Simulation summary

When an O atom (neighbours In at 2.06 Å (which has 5 O), In at 2.18 Å (6 O), In at 2.19 Å (5 O), In at 2.25 Å (5 O); 2.39 Å from the defect) at an O vacancy holding two H (charge 0; as two H on metals; the missing O was bonded to 4 In; nearest metals In at 1.9 Å, In at 2.1 Å, In at 2.4 Å, In at 2.6 Å and In at 3.4 Å) in In-Zn-O in the amorphous phase (In:Zn at. ratio 2:1) is calculated with HSE06 on r2SCAN geometries (remark: such values missed their lab check; a learned potential made the glass), the nuclear quadrupole coupling constant C_Q of ¹⁷O is 2.10 MHz and the quadrupole asymmetry parameter η is 0.40.
When an O atom (bonded to 3 Ga; 3.97 Å from the defect) at interstitial H (charge -1; as H on metal; nearest metals Ga at 1.5 Å, Zn at 2.0 Å, Ga at 3.0 Å, Ga at 3.3 Å and Ga at 3.3 Å) in Ga-Zn-O in the amorphous phase (Ga:Zn at. ratio 5:1) is calculated with LAK on r2SCAN geometries (remark: such values missed their lab check; a learned potential made the glass; usually not the lowest form at this charge; includes a lasting rearrangement of the glass), the nuclear quadrupole coupling constant C_Q of ¹⁷O is 5.15 MHz.
When an O atom (bonded to 1 In and 2 Ga; 3.70 Å from the defect) at interstitial H (charge +1; as a hydroxyl; nearest metals Ga at 2.5 Å, Ga at 2.5 Å, Zn at 2.6 Å, In at 2.7 Å and In at 2.7 Å) in amorphous In-Ga-Zn oxide (In:Ga:Zn = 2:1:2) is calculated with LAK on r2SCAN geometries (remark: such values missed their lab check; a learned potential made the glass; includes a lasting rearrangement of the glass), the nuclear quadrupole coupling constant C_Q of ¹⁷O is 5.21 MHz.
When an O atom (bonded to 3 Ga; 2.81 Å from the defect) at an O vacancy holding one H (charge +1; as H on metal; the missing O was bonded to 3 Ga; nearest metals Ga at 1.5 Å, Ga at 1.9 Å, Ga at 3.4 Å, Ga at 3.6 Å and Ga at 3.6 Å) in In-Ga-O in the amorphous phase (In:Ga at. ratio 1:5) is calculated with r2SCAN (remark: such values missed their lab check; a learned potential made the glass; includes a lasting rearrangement of the glass), the nuclear quadrupole coupling constant C_Q of ¹⁷O is 6.11 MHz and the quadrupole asymmetry parameter η is 0.05.
When an O atom (bonded to 2 Ga and 1 Zn; 2.64 Å from the defect) at an O vacancy holding two H (charge 0; as two H on metals; the missing O was bonded to 3 Ga; nearest metals Ga at 1.8 Å, Ga at 2.1 Å, Ga at 2.2 Å, Zn at 3.4 Å and Ga at 3.5 Å) in Ga-Zn-O in the amorphous phase (Ga:Zn at. ratio 2:1) is calculated with HSE06 on r2SCAN geometries (remark: such values missed their lab check; a learned potential made the glass), the nuclear quadrupole coupling constant C_Q of ¹⁷O is -5.41 MHz.
We ran HSE06 on r2SCAN geometries on an O atom (bonded to 2 In and 1 Ga at 1.81 to 2.13 Å) in In-Ga-O in the amorphous phase (In:Ga at. ratio 3:1) (non-defective cell, melt-quench realization 6) (remark: such values missed their lab check; a learned potential made the glass) and found that its nuclear quadrupole coupling constant C_Q of ¹⁷O is 5.55 MHz.
When an O atom (bonded to 1 Ga and 3 Zn; 2.92 Å from the defect) at interstitial H (charge -1; as H on metal; nearest metals Zn at 1.7 Å, Zn at 1.9 Å, In at 2.3 Å, Ga at 2.4 Å and Zn at 3.1 Å) in non-crystalline In–Ga–Zn oxide with [In]:[Ga]:[Zn] = 5:1:3 is calculated with r2SCAN (remark: such values missed their lab check; a learned potential made the glass; usually not the lowest form at this charge; the sign means little, as η is near 1), the nuclear quadrupole coupling constant C_Q of ¹⁷O is 1.52 MHz and the quadrupole asymmetry parameter η is 0.97.
When an O atom (bonded to 1 In, 1 Ga and 2 Zn; 3.15 Å from the defect) at an O vacancy holding one H (charge -1; as H on metal; the missing O was bonded to 3 In and 1 Zn; nearest metals In at 2.0 Å, Zn at 2.4 Å, In at 2.4 Å, In at 2.5 Å and Zn at 2.9 Å) in non-crystalline In–Ga–Zn oxide with [In]:[Ga]:[Zn] = 2:1:3 is calculated with HSE06 on r2SCAN geometries (remark: such values missed their lab check; a learned potential made the glass; metals trap two of the electrons, and in HSE06 such forms are almost never as stable as charge +1; includes a lasting rearrangement of the glass), the nuclear quadrupole coupling constant C_Q of ¹⁷O is 2.76 MHz.
When an O atom (bonded to 2 In and 2 Zn; 3.58 Å from the defect) at an O vacancy holding one H (charge +1; as H on metal; the missing O was bonded to 1 In and 3 Zn; nearest metals Zn at 1.9 Å, Zn at 2.0 Å, In at 2.3 Å, Zn at 2.6 Å and Zn at 3.4 Å) in In-Zn-O in the amorphous phase (In:Zn at. ratio 1:2) is calculated with HSE06 on r2SCAN geometries (remark: such values missed their lab check; a learned potential made the glass), the nuclear quadrupole coupling constant C_Q of ¹⁷O is -3.99 MHz.
When an O atom (bonded to 3 Ga; 3.31 Å from the defect) at interstitial H (charge -1; as H on metal; nearest metals In at 1.8 Å, In at 1.9 Å, Ga at 2.6 Å, Ga at 3.0 Å and Ga at 3.1 Å) in In-Ga-O in the amorphous phase (In:Ga at. ratio 1:2) is calculated with r2SCAN (remark: such values missed their lab check; a learned potential made the glass; usually not the lowest form at this charge; includes a lasting rearrangement of the glass), the nuclear quadrupole coupling constant C_Q of ¹⁷O is 5.00 MHz and the quadrupole asymmetry parameter η is 0.65.
We ran r2SCAN on an O atom (bonded to 3 Ga; to 3 Ga and 1 Zn without the defect; 3.07 Å from the defect) at an O vacancy (charge +2; the missing O was bonded to 1 In, 1 Ga and 1 Zn; nearest metals Ga at 2.0 Å, Zn at 2.3 Å, In at 2.8 Å, Ga at 3.1 Å and Zn at 3.1 Å) in non-crystalline In–Ga–Zn oxide with [In]:[Ga]:[Zn] = 1:4:1 (remark: such values missed their lab check; a learned potential made the glass; includes a lasting rearrangement of the glass) and found that its nuclear quadrupole coupling constant C_Q of ¹⁷O is 5.79 MHz and its quadrupole asymmetry parameter η is 0.13.
We ran LAK on r2SCAN geometries on an O atom (bonded to 2 In and 1 Ga; 3.70 Å from the defect) at an O vacancy holding one H (charge +1; as H on metal; the missing O was bonded to 2 In and 2 Ga; nearest metals Ga at 1.9 Å, Ga at 2.4 Å, In at 2.4 Å, In at 2.8 Å and In at 3.4 Å) in non-crystalline In–Ga–Zn oxide with [In]:[Ga]:[Zn] = 2:3:1 (remark: such values missed their lab check; a learned potential made the glass) and found that its nuclear quadrupole coupling constant C_Q of ¹⁷O is 6.21 MHz.
When an O atom (bonded to 1 Ga and 2 Zn; 2.92 Å from the defect) at interstitial H (charge -1; as a hydroxyl; nearest metals Zn at 2.2 Å, Zn at 2.3 Å, Zn at 2.3 Å, Zn at 2.4 Å and Zn at 2.5 Å) in Ga-Zn-O in the amorphous phase (Ga:Zn at. ratio 1:5) is calculated with LAK on r2SCAN geometries (remark: such values missed their lab check; a learned potential made the glass; it may ionize in a larger cell; metals trap two of the electrons, and in HSE06 such forms are almost never as stable as charge +1), the nuclear quadrupole coupling constant C_Q of ¹⁷O is 4.44 MHz.
We ran r2SCAN on an O atom (bonded to 4 In; 3.86 Å from the defect) at two interstitial H from a split H2 (charge 0; as one H on metal and a hydroxyl; the metals nearest to either H are In at 1.8 Å, Zn at 2.3 Å, In at 2.6 Å, In at 2.8 Å and In at 3.2 Å) in In-Zn-O in the amorphous phase (In:Zn at. ratio 5:1) (remark: such values missed their lab check; a learned potential made the glass) and found that its nuclear quadrupole coupling constant C_Q of ¹⁷O is -1.51 MHz and its quadrupole asymmetry parameter η is 0.74.
We ran r2SCAN on an O atom (of a hydroxyl; neighbours Ga at 1.88 Å (which has 4 O), Zn at 2.15 Å (5 O), In at 2.32 Å (6 O); H at 1.023 Å; 1.02 Å from the defect) at interstitial H (charge +1; as a hydroxyl; nearest metals In at 2.5 Å, Ga at 2.6 Å, Zn at 2.6 Å, In at 2.6 Å and In at 2.7 Å) in non-crystalline In–Ga–Zn oxide with [In]:[Ga]:[Zn] = 3:1:1 (remark: such values missed their lab check; a learned potential made the glass) and found that its nuclear quadrupole coupling constant C_Q of ¹⁷O is -3.74 MHz and its quadrupole asymmetry parameter η is 0.79.
We ran LAK on r2SCAN geometries on an O atom (bonded to 1 Ga and 3 Zn; 3.16 Å from the defect) at an O vacancy with one H 2.6 Å away (charge -1; as H on metal; the missing O was bonded to 4 Zn; the metals nearest to the vacant site are Zn at 1.5 Å, Zn at 1.6 Å, Zn at 1.8 Å, Zn at 2.1 Å and Zn at 3.5 Å) in Ga-Zn-O in the amorphous phase (Ga:Zn at. ratio 1:2) (remark: such values missed their lab check; a learned potential made the glass; metals trap two of the electrons, and in HSE06 such forms are almost never as stable as charge +1) and found that its nuclear quadrupole coupling constant C_Q of ¹⁷O is -2.07 MHz.
We ran r2SCAN on an O atom (bonded to 1 In and 2 Ga at 1.83 to 2.17 Å) in amorphous In-Ga oxide (In:Ga = 1:1) (defect-free, quenched sample 6) (remark: such values missed their lab check; a learned potential made the glass) and found that its nuclear quadrupole coupling constant C_Q of ¹⁷O is 3.71 MHz and its quadrupole asymmetry parameter η is 0.52.
When an O atom (bonded to 4 Zn; 3.87 Å from the defect) at interstitial H (charge -1; as a hydroxyl; nearest metals Zn at 2.2 Å, Zn at 2.3 Å, Zn at 2.4 Å, Zn at 2.4 Å and Zn at 2.5 Å) in In-Zn-O in the amorphous phase (In:Zn at. ratio 1:5) is calculated with r2SCAN (remark: such values missed their lab check; a learned potential made the glass; metals trap two of the electrons, and in HSE06 such forms are almost never as stable as charge +1; includes a lasting rearrangement of the glass), the nuclear quadrupole coupling constant C_Q of ¹⁷O is 1.40 MHz and the quadrupole asymmetry parameter η is 0.86.
When an O atom (bonded to 1 In, 2 Ga and 1 Zn; to 1 In and 2 Ga without the defect; 3.30 Å from the defect) at an O vacancy (charge +2; the missing O was bonded to 1 In and 2 Ga; nearest metals Ga at 2.4 Å, In at 2.5 Å, Ga at 2.5 Å, Zn at 2.9 Å and Zn at 3.3 Å) in amorphous In-Ga-Zn oxide (In:Ga:Zn = 1:3:2) is calculated with r2SCAN (remark: such values missed their lab check; a learned potential made the glass), the nuclear quadrupole coupling constant C_Q of ¹⁷O is -2.97 MHz and the quadrupole asymmetry parameter η is 0.28.
We ran LAK on r2SCAN geometries on an O atom (bonded to 3 In and 1 Zn; 3.58 Å from the defect) at an O vacancy with one H 2.3 Å away (charge -1; as H on metal; the missing O was bonded to 1 In and 3 Zn; the metals nearest to the vacant site are In at 1.5 Å, Zn at 1.7 Å, Zn at 1.9 Å, Zn at 2.4 Å and Zn at 3.4 Å) in In-Zn-O in the amorphous phase (In:Zn at. ratio 1:1) (remark: such values missed their lab check; a learned potential made the glass; it may ionize in a larger cell; metals trap two of the electrons, and in HSE06 such forms are almost never as stable as charge +1) and found that its nuclear quadrupole coupling constant C_Q of ¹⁷O is 2.37 MHz.
When an O atom (bonded to 3 Ga; 2.92 Å from the defect) at interstitial H (charge -1; as a hydroxyl; nearest metals Zn at 2.4 Å, Ga at 2.5 Å, Ga at 2.6 Å, Zn at 2.6 Å and Ga at 2.9 Å) in Ga-Zn-O in the amorphous phase (Ga:Zn at. ratio 1:1) is calculated with LAK on r2SCAN geometries (remark: such values missed their lab check; a learned potential made the glass; metals trap two of the electrons), the nuclear quadrupole coupling constant C_Q of ¹⁷O is 4.94 MHz.
When an O atom (bonded to 1 In and 3 Zn; 2.70 Å from the defect) at an O vacancy (charge 0; the missing O was bonded to 1 Ga and 3 Zn; nearest metals Zn at 1.5 Å, Ga at 2.2 Å, Zn at 2.4 Å, Zn at 2.6 Å and Ga at 3.1 Å) in non-crystalline In–Ga–Zn oxide with [In]:[Ga]:[Zn] = 1:3:6 is calculated with r2SCAN (remark: such values missed their lab check; a learned potential made the glass; it may ionize in a larger cell), the nuclear quadrupole coupling constant C_Q of ¹⁷O is -4.51 MHz and the quadrupole asymmetry parameter η is 0.18.
When an O atom (bonded to 1 In, 1 Ga and 2 Zn; 2.13 Å from the defect) at an O vacancy holding two H (charge +2; as one H on metal and a hydroxyl; the missing O was bonded to 4 Zn; nearest metals Zn at 1.9 Å, Zn at 1.9 Å, Zn at 2.0 Å, Zn at 2.0 Å and Ga at 3.6 Å) in non-crystalline In–Ga–Zn oxide with [In]:[Ga]:[Zn] = 5:1:6 is calculated with HSE06 on r2SCAN geometries (remark: such values missed their lab check; a learned potential made the glass), the nuclear quadrupole coupling constant C_Q of ¹⁷O is -2.86 MHz.
We ran LAK on r2SCAN geometries on an O atom (neighbours In at 2.02 Å (which has 5 O), In at 2.05 Å (5 O), In at 2.19 Å (6 O); 2.14 Å from the defect) at an O vacancy (charge +2; the missing O was bonded to 4 In; nearest metals In at 2.3 Å, In at 2.3 Å, In at 2.5 Å, In at 2.7 Å and Ga at 3.8 Å) in amorphous In-Ga oxide (In:Ga = 2:1) (remark: such values missed their lab check; a learned potential made the glass) and found that its nuclear quadrupole coupling constant C_Q of ¹⁷O is 5.73 MHz and its quadrupole asymmetry parameter η is 0.52.